Formula	Symmetry	System	Functional	Result
GaSiAs	Imm2	-	r2SCAN+rVV10	shear modulus 54 GPa; E 131 GPa
Sr₂CaP₄	Fdd2	-	DFT (r2SCAN)	magnetic moment 0.00 μB/atom
CaY₂Se₂S₂	P2/m	-	DFT (r2SCAN)	V/N 27.1 Å^3/atom
ZrMoN₂	Pnma	(111) surface	DFT (r2SCAN)	work function φ 3.61 eV